{"formula": "FFe3NiO5", "sg": "#5", "xc": "r2SCAN+U", "calculated least direct gap [eV]": 2.45}
{"formula": "Au5O4V", "sg": "#2", "xc": "r2SCAN+U", "density [g/cm³]": 11.55, "energy above competing phases [meV/atom]": 44, "states at Fermi level [per eV per atom]": 0.12}
{"formula": "CuNiO6Ru2", "sg": "#146", "xc": "r2SCAN+U", "density [g/cm³]": 6.78, "energy above competing phases [meV/atom]": 93, "states at Fermi level [per eV per atom]": 0.41}
{"formula": "Au2BaCu2Ni2Sn2Zn", "sg": "#139", "xc": "DFT-r2SCAN", "density [g/cm³]": 9.36, "energy above competing phases [meV/atom]": 72, "cohesive energy [eV/atom]": 3.71, "states at Fermi level [per eV per atom]": 0.55}